Calculated properties

Calculations on the gas-phase abstraction HfCl4 + GeH3 → HfCl3 + GeH3Cl with transition-state theory with Eckart tunneling on PBE0-D3(BJ)//ωB97X-D3(BJ) (remark: not checked against measurements; a lower saddle may exist; strong spin-orbit coupling is left out) yield a base-10 logarithm of the limiting high-pressure rate constant k$_∞$ in cm³ molecule⁻¹ s⁻¹ at 100 °C of -22.5, a base-10 logarithm of the limiting high-pressure rate constant k$_∞$ in cm³ molecule⁻¹ s⁻¹ at 200 °C of -20.5, a base-10 logarithm of the limiting high-pressure rate constant k$_∞$ in cm³ molecule⁻¹ s⁻¹ at 300 °C of -19.2 and a base-10 logarithm of the limiting high-pressure rate constant k$_∞$ in cm³ molecule⁻¹ s⁻¹ at 400 °C of -18.3.
With r2SCAN, we obtain for Pd diffusion via vacancies in tungsten semicarbide (W$_2$C) [P$\bar{3}$1m] (W-site substitutional–vacancy pair, vacancy also on the W site) (remark: this method missed its lab check) an extrinsic diffusion activation energy (fixed vacancy concentration) of 2.76 eV.
With PBEsol ΔSCF on r2SCAN+rVV10 geometries, we obtain for an S atom (bonded to H and C, and to 2 Co of the surface) of intact adsorbed BuSH on clean Co(0001) (adsorbate coverage of 1.19 per nm²) (remark: not checked against measurements; at best metastable, as a reacted form is lower) a core-level S 2p3/2 binding-energy shift (relative to S bonded to H and C in gaseous BuSH, after adding the adsorbate-free surface's work function) of -0.21 eV.
With harmonic transition-state theory on r2SCAN+rVV10//rev-vdW-DF2, we obtain for the reaction of adsorbed CH$_3$OH with adsorbed O to give adsorbed CH$_3$O and adsorbed OH on Ru(0001) pre-covered with 5.9 O atoms per nm² (1.02 nm² of surface per periodic cell) (remark: the same calculation in rev-vdW-DF2 missed its lab check on clean surfaces' barriers) a log10 of the forward rate constant in s⁻¹ at 200 °C, per site at unit coverages of 9.9, a log10 of the forward rate constant in s⁻¹ at 300 °C, per site at unit coverages of 10.3, a log10 of the forward rate constant in s⁻¹ at 400 °C, per site at unit coverages of 10.7 and a lg(k$_{rev}$/s⁻¹) at 300 °C, site-normalised, unit coverages of 12.7.
With rev-vdW-DF2, we obtain for an ordered monolayer of the amine C18H39N (R-NH2 → RNH2*, R = octadecyl) on clean Pd(111) (molecular coverage 3.81 nm⁻², 1 per periodic cell) (remark: r2SCAN+rVV10's magnetism here may be an artefact) a total number of gauche linkages in the tails of 0 per cell, an average number of molecule–surface bonds of 1 per molecule and a molecule–substrate bond length d(N–Pd) of 2.17 Å.
Calculations on Pt on Zn's site in wurtzite ZnO [P63mc] (charge -1, spin 1/2, about Cs symmetry, nucleus: Pt with 3 O at 2.04 to 2.29 Å and 2 Zn at 2.67 to 2.68 Å, part of the defect and with the most spin) with DD-PBE0 on HSE06 geometries (remark: transition-metal guests' couplings missed their lab check; the orbital term is left out, and may be large) yield an axial hyperfine parameter b for platinum-195 (defined by A∥ = a + 2b) of -186 MHz.
Calculations on a Ca$_{Zr}$-Vac$_{O}$ pair in monoclinic zirconium oxide (lowest-energy configuration for each charge state) with DD-r2SCAN (remark: the supercell may bias an open shell's anisotropy; not checked against measurements) yield a dE_f/dε_∥ ((001) biaxial strain, tension positive, charge state -1, E$_F$ = E$_{VBM}$) of -89 meV/% and a strain coefficient of the formation energy for uniaxial stress along [100], tension positive, charge state q = -1, E$_F$ = VBM of -85 meV/%.
Calculations on a V_N–2H complex near the Si$_3$N$_4$/Si(001) interface (in the amorphous Si$_3$N$_4$, 0.3 Å away from interface 1) with TASK (remark: one site in one model; one charge is only metastable; the passivant doesn't stay bonded at the defect; the same calculation in HSE06 missed its lab check) yield a (+2/+1) charge transition level above the Si VBM of -1.71 eV.
Calculations on heavily Nb-doped ZnO (P6₃mc) at a doping level of 5.9×10²⁰ cm⁻³ (1.39% of Zn replaced) (periodic array of neutral dopants, undoped r2SCAN lattice, site symmetry m, no SOC) with LAK on r2SCAN geometries (remark: not checked against measurements; another form is close in energy, and other methods may prefer it) yield a M$_{tot}$ per dopant of 1.07 μ_B, a local spin moment m_Nb of 0.80 μ_B and a contribution of Nb's neighbours to the magnetic moment of 0.05 μ_B.
With r2SCAN+rVV10, we obtain for the band of the symmetric N-H stretch of hydrogen-bonded NH2 bonded to Al (one mode per cell) at the reacting site before the step N-H* + N-Hf(NH2)3* → (N)2Hf(NH2)2* + NH3 (earlier: HfCl4 binds at N-H and loses Cl as HCl, then NH3 replaces the grafted group's Cl with NH2, releasing HCl (three times)) on (10$\bar{1}$0) face of AlN whose topmost Al atoms each carry one NH$_2$ and whose topmost N atoms each carry one H (cell covering 0.9 square nanometres) (remark: not checked against measurements) an infrared intensity per cell for polarization perpendicular to the surface of 0.5 km/mol.
Calculations on an O atom (neighbours Zn at 1.90 Å (which has 3 O), Zn at 1.95 Å (4 O), Zn at 1.98 Å (4 O), Zn at 2.04 Å (4 O); 2.84 Å from the defect) at interstitial H (charge -1; as H on metal; nearest metals Zn at 1.6 Å, Zn at 1.7 Å, Zn at 2.8 Å, Zn at 2.8 Å and Ga at 2.9 Å) in amorphous In-Ga-Zn oxide (In:Ga:Zn = 1:3:6) with LAK ΔSCF on r2SCAN geometries (remark: not checked against measurements; a learned potential made the glass; usually not the lowest form at this charge; includes a lasting rearrangement of the glass; without the cell's charged background, about 0.2 eV higher per unit of positive charge) yield an O 1s core-level shift (CLS) from the mean O binding energy in the pristine film of -0.93 eV.
With r2SCAN with semicore states, we obtain for an O atom (bonded to 2 In and 1 Ga at 1.87 to 2.13 Å) in In-Ga-O in the amorphous phase (In:Ga at. ratio 2:1) (defect-free, melt-quenched sample 6) (remark: such values missed their lab check; a learned potential made the glass) a ¹⁷O quadrupolar coupling constant C_Q of 4.90 MHz.
Calculations on one impact of a neutral 35 eV Ar atom on Cl-terminated Si$_{0.5}$Ge$_{0.5}$(100)-(2×1) (one Cl per dimer atom) (θ = 0°, impact point 0.1 Å from the topmost atom, Cl, trajectory 0.10 Å from Cl sitting 2.0 Å above the top and 0.75 Å from top-level Ge, T = 0 K, depth measured downward from the host's top atom, negative above it) with r2SCAN molecular dynamics (remark: one trajectory, not a mean) yield a projectile kinetic energy at 53.5 fs of 1.55 eV, a projectile kinetic energy at 75.4 fs of 1.56 eV, a projectile kinetic energy at 99.5 fs of 1.55 eV and a projectile kinetic energy at 123.8 fs of 1.55 eV.
With r2SCAN molecular dynamics, we obtain for the recoil ejection of Hf from the surface of fluorinated monoclinic-HfO$_2$(001) slab with 7.6 bridging F atoms/nm² (kick along the outward normal to the Hf atom, which has 4 Hf-O and 2 Hf-F bonds to the surface and lies 1.13 Å below the highest atom, 1.06 nm² cell at 0 K, one trajectory after a recoil of 17.35 eV, the departing fragment being the kicked atoms with any ligands that hung on them, less any that have broken away) (remark: may be off, as the trajectory didn't conserve energy well) a peak force opposing the fragment's departure of 6.60 eV/Å and a Δz of the departing fragment at the maximum restoring force of 2.46 Å.
Calculations on S on the Si site near the interface of Si$_4$O$_5$N$_2$ on Si(001) (2.9 angstroms inside the silicon from interface 1) with TASK (remark: one site in one model; the same calculation in HSE06 missed its lab check) yield a (+1/0) charge transition level above the Si VBM of 0.74 eV.
With PBEsol on HSE06 geometries, we obtain for Pt on Al's site in alpha-Al2O3 [R-3c] (charge -1, spin 1, about C3 symmetry, nucleus: O with 4 Al at 1.81 to 2.01 Å, 4.23 Å from the atom with the most spin, mean of 3 alike) (remark: the sign means little, as η is near 1) a ¹⁷O C$_Q$ of 2.02 MHz.
Calculations on a Hf atom (bonded to 6 O at 1.95 to 2.33 Å; 2.2 Å from the defect's centre; 1.1 Å into the monoclinic HfO2 from the interface) at an O vacancy (charge +1; spin moment 1 μB; 0.8 Å into the monoclinic HfO2 from the interface) in a stack of interface model of monoclinic HfO$_2$(001) on a-SiO$_2$ with PBEsol ΔSCF on HSE06 geometries (remark: atoms' shifts narrowly missed their lab check; one small model of the interface; the mean of any spin-split line; includes a move of the unpaired electrons, which photoemission may not show; the frozen core made Hf's shifts 21% too large in test molecules) yield a Hf 4f core-level shift relative to the mean binding energy inside the defect-free monoclinic HfO$_2$ of 0.05 eV.
Calculations on layered hexagonal (held flat) AlN with Ca on 16.7% of the cation sites and Ti on 16.7% of the cation sites (clamped to the wurtzite phase's (0001) plane at -2% biaxial strain, one quasi-random Al32Ca8Ti8N48 cell) with r2SCAN+rVV10 yield an effective coordination number of aluminum of 3.3, a mean bond length around Al of 1.809 Å, an effective coordination number of calcium of 4.4, a mean bond length around Ca of 2.171 Å, an effective coordination number of titanium of 3.6 and a mean bond length around Ti of 1.876 Å.
With HSE06 ΔSCF on r2SCAN geometries, we obtain for an O atom (neighbours In at 2.07 Å (which has 5 O), In at 2.14 Å (4 O), In at 2.20 Å (6 O); 2.36 Å from the defect) at an O vacancy (charge +2; the missing O was bonded to 4 In; nearest metals In at 2.2 Å, In at 2.5 Å, In at 2.5 Å, In at 2.6 Å and In at 3.1 Å) in amorphous In-Ga-Zn oxide (In:Ga:Zn = 4:1:1) (remark: not checked against measurements; a learned potential made the glass; without the cell's charged background, about 0.2 eV higher per unit of positive charge) an O 1s core-level shift (CLS) from the mean O binding energy in the pristine film of 0.55 eV.
With r2SCAN, we obtain for the Ru-H pair (Ru on Mo's site and interstitial H) in Mo [Im-3m] (108-site supercell, 1.75 Å apart, sharing 2 host neighbours, H beside 3 Mo) a change in relaxation volume upon pair formation of 0.1 Å^3, a largest displacement among the host lattice atoms of 0.10 Å, a partial charge on ruthenium from Bader analysis of -0.74 e, a shortest ruthenium-molybdenum distance of 2.61 Å, a Ru off-site displacement of 0.30 Å and a partial charge on hydrogen from Bader analysis of -0.42 e.
With LAK on r2SCAN geometries, we obtain for a Zn atom (bonded to 4 O; 3.92 Å from the defect) at an O vacancy holding two H (charge 0; as two H on metals; the missing O was bonded to 1 Ga and 3 Zn; nearest metals Zn at 1.6 Å, Ga at 2.0 Å, Zn at 2.2 Å, Zn at 2.3 Å and Ga at 3.3 Å) in Ga-Zn-O in the amorphous phase (Ga:Zn at. ratio 1:5) (remark: such values missed their lab check; a learned potential made the glass; the sign means little, as η is near 1) a zinc-67 quadrupolar coupling C_Q of -12.7 MHz.
With ωB97M-V//ωB97X-D3(BJ), we obtain for the pre-reaction complex of the gas-phase protolysis InF$_3$ + HBr → InBrF$_2$ + HF (S = 0) (remark: not checked against measurements) a 298 K enthalpy referenced to the isolated reactants of -48.5 kJ/mol.
With B2GP-PLYP-D3(BJ)//ωB97X-D3(BJ), we obtain for gaseous MnCp(CO)(CNMe)⁺ (sextet, cation of: carbonyl(cyclopentadienyl)(methyl isocyanide)manganese) (remark: a ground state's spin is unsure) a relative electronic energy of the quartet state (sextet = 0) of 0.07 eV.
Calculations on thermal atomic layer deposition of Rh on Rh(111) from RhH(PF$_3$)$_4$ and CH$_3$OH, with RhH(PF$_3$)$_4$ dosed first (doses: 10 Pa for 2 s then 100 Pa for 10 s, with 5 s purges) with a mean-field microkinetic model on r2SCAN+rVV10//rev-vdW-DF2 (worse than guessing on published processes) (remark: this model missed its lab check; the slab's lower magnetic state isn't used; self-limited growth, with solid C favoured; the precursor alone deposits more if its residues can form a compound; not yet steady; growth that counts as self-limited may still rise with the dose) yield a net Rh GPC at 200 °C of 16 atoms/nm².
Calculations on B trapped at a vacancy of Ni in Ni2Si [Pnma] (the lowest of the inequivalent Ni sites, B next to 8 Ni, one Si atom moved from its own site to a site of Ni, including the vacancy's formation, B taken from B2H6 with release of H2, removed Ni referred to the pure element) with PBEsol on rescaled r2SCAN geometries (remark: not checked against measurements) yield a dissolution energy neglecting zero-point vibrations of 2.58 eV and an energy of solution corrected for zero-point vibrations using r2SCAN frequencies of 2.22 eV.
With harmonic transition-state theory on r2SCAN+rVV10//rev-vdW-DF2, we obtain for the reaction ZnF* + H* → Zn* + HF* on Pt(111) (remark: the same calculation in rev-vdW-DF2 missed its lab check on barriers; the path's real top is probably higher; only an estimate, as no saddle converged) a log10 of the forward rate constant in s⁻¹ at 200 °C, per site at unit coverages of 3.9, a log10 of the forward rate constant in s⁻¹ at 300 °C, per site at unit coverages of 5.8, a log10 of the forward rate constant in s⁻¹ at 400 °C, per site at unit coverages of 7.0 and a lg(k$_{rev}$/s⁻¹) at 300 °C, site-normalised, unit coverages of 12.9.
Calculations on the etch step (*Ge)2(*GeH)Ge(SH) + HF(g) + H2O(g) → (*Ge)(*GeH)GeF(SH) + *GeH + H2O(g) (HF breaking the Ge-Ge back bond, with H2O as the proton's relay) on Ge(100)-(2×1), with one SH and one H on each dimer, and every SH on the same side of the row (at a site where one Ge atom starts bonded to S at 2.26, Ge at 2.45, Ge at 2.46, Ge at 2.50 Å, 1.28 nm² cell) with transition-state theory on rev-vdW-DF2//r2SCAN+rVV10 (remark: r2SCAN+rVV10 missed its lab check on barriers) yield a common logarithm of the elementary-step rate constant in s⁻¹ at 25 °C, referenced to the adsorbed state of -16.3, a common logarithm of the elementary-step rate constant in s⁻¹ at 250 °C, referenced to the adsorbed state of -4.5 and a common logarithm of the elementary-step rate constant in s⁻¹ at 600 °C, referenced to the adsorbed state of 1.8.
With r2SCAN, we obtain for Zn at the Mo/β-Si$_3$N$_4$ coincidence phase boundary, (110) plane of Mo against (0001) plane of β-Si$_3$N$_4$ (interfacial solute density of one atom per 1.05 nm², 15:2 surface cells in coincidence at 19.5°, Si$_3$N$_4$ side strained by 3.6% and 1.5%) (remark: not checked against measurements; an idealized interface, with no sites tried inside the Si3N4) a solute binding energy at the most stable site relative to a substitutional site in bulk Mo, negative if bound of -0.77 eV.
With r2SCAN+rVV10, we obtain for a top Ba atom (originally bonded to 7 F) carrying 2 CO on (111)-oriented BaF$_2$ surface (simulation cell with a 1.48 nm² cross-section parallel to the surface) (remark: a state may be metastable) a Bader charge of the Ba atom of 1.71 e, a combined Bader charge of the ligands of -0.02 e, a Ba atom outward displacement of 0.05 Å, a shortest bond distance from the Ba atom to the surface of 2.65 Å and a residual coordination number of the Ba atom to the surface of 7.
With HSE06, we obtain for a Be$_{Ga}$-Fe$_{Ga}$ pair in gallium(III) nitride (GaN) (charge 0, spin 3, about C1 symmetry, nucleus: N with 3 Ga at 1.94 Å, 3.83 Å from the atom with the most spin) (remark: a state with opposed spins is lower; not HSE06's ground state) a p-projected spin magnetization within the atom's PAW sphere of 0.516 electrons.
With binary-encounter-Bethe (BEB) theory on G0W0 levels//ωB97X-D3(BJ), we obtain for gaseous ScMe (name: methylscandium) (remark: not checked against measurements; spin-contaminated) a Maxwell-averaged electron ionisation rate coefficient ⟨σv⟩ at T$_e$ = 2 eV of 2.1e-15 m³/s, a Maxwell-averaged electron ionisation rate coefficient ⟨σv⟩ at T$_e$ = 3 eV of 8.3e-15 m³/s, a Maxwell-averaged electron ionisation rate coefficient ⟨σv⟩ at T$_e$ = 5 eV of 3e-14 m³/s and a Maxwell-averaged electron ionisation rate coefficient ⟨σv⟩ at T$_e$ = 10 eV of 9.7e-14 m³/s.
Calculations on a Ga$_{Mg}$-Sc$_{Mg}$ pair in magnesia (MgO) (charge +1, spin 1/2, about C2v symmetry, nucleus: Mg with 6 O at 2.08 to 2.11 Å, 4.13 Å from the atom with the most spin, mean of 2 alike) with DD-PBE0 on HSE06 geometries (remark: this charge is never the stable one; the isotropic part lacks core polarization) yield a ²⁵Mg isotropic hyperfine coupling constant of -4.00 MHz and an anisotropic ²⁵Mg hyperfine coupling constant b (A∥ = a + 2b) of -0.24 MHz.